{"formula": "WAg3", "sg": "Pmmm", "xc": "PET-OMAD-S (machine-learned potential)", "enthalpy of formation [eV atom⁻¹]": 0.53}